Computed values

Crystal, System, Method, H-Si distance at the transition state (a bond that the reaction forms) [Å], N-Si distance at the transition state (a bond that the reaction forms) [Å], H-N distance at the transition state (a bond that the reaction breaks) [Å], Lower bound on the transition state's imaginary frequency [cm-1]
"bare Si(100), with buckled dimers (p(2×2))", "reaction N2H4 → NHNH2* + H* (dissociative adsorption), 1.18 nm² cell", r²SCAN+rVV10, 1.75, 1.83, 1.50, 1180